First-principles data

GeNi₄Si₃Zr₃ (Imm2, no. 44) was studied in DFT-r2SCAN, where its mean interatomic distance between silicon and its 6 nearest neighbouring atoms equals 2.432 Å.